compound  space group  theory  average DOS within approximately ±0.4 eV of the Fermi level [states/eV per atom]  ΔH_mix relative to ZrLi (P4/nmm) and TiLi (P4/nmm) [meV atom⁻¹]
ZrTiLi2  Imma  PBEsol  0.820  16.34